Simulation summary

When Al7 As3 P4 in R3m (R3m ordering, 14% unlike pairs) is calculated with LDA (remark: doubtful: it includes the strain energy of another functional's geometry), the relative energy taking the R3m atomic ordering with 43% unlike-species pairs as zero is 0.143 meV per atom. When the gallium aluminum phosphide Ga3Al4P7 in R3m (R3m ordering, 29% unlike pairs) is calculated with r²SCAN, the relative energy taking the R3m atomic ordering with 43% unlike-species pairs as zero is -0.782 meV per atom.